DFT results

CaTaSi4C2N5 [Cmc21, orthorhombic] by r2SCAN → bulk modulus B 215 GPa